First-principles data

Crystal  Space group  Case  Method  Remark  N↑ − N↓ in the atom's Voronoi cell [electrons]
c-Si  -  Au_{Si}-Ge_{Si} pair, charge +1, spin 1, about Cs symmetry, nucleus: Si with 4 Si at 2.34 to 2.36 Å, 3.88 Å from the atom with the most spin, mean of 2 alike  DD-PBE0 on HSE06 geometries  the ground state is unsure  0.039
ZrSiO4  I4_1/amd  Y_{Zr}, charge +1, spin 1, about C1 symmetry, nucleus: Si with 4 O at 1.60 to 1.66 Å, 3.54 Å from the atom with the most spin  r²SCAN on HSE06 geometries  -  -0.009